DFT results

formula & symmetry & theory & result \\
\hline
Cd$_2$KP$_3$Zn$_2$ & R$\bar{3}$m & r²SCAN & D(E$_F$) 0.015 per eV per atom \\
ClFV & C2/m & r2SCAN+U+rVV10 & valence-band density-of-states effective mass 13 m_0; effective valence band density of states (300 K) 1.1e+21 cm^-3; energy offset ΔE to the next same-spin valence band 0.11 eV \\
C$_{13}$H$_{14}$F$_2$N$_6$O$_2$ & P$\bar{1}$ & r2SCAN+rVV10 & E$_{hull}$ 290 meV/atom; cohesion energy 4.81 eV/atom; ρ$_{calc}$ 1.56 g cm⁻³ \\
HLuOSe & P2$_1$/m & r2SCAN shifted to the HSE06 gap & optical absorption edge at 1 μm⁻¹ (direct transitions only) 3.99 eV; theoretical onset energy in excess of the band gap E$_g$ 0.84 eV; optical absorption edge at 10 μm⁻¹ (direct transitions only) 4.28 eV; coefficient of direct absorption for 589 nm light 0.00 per μm; maximum theoretical PV efficiency for a 0.5-micrometer-thick absorber (direct absorption only) 0.0 % \\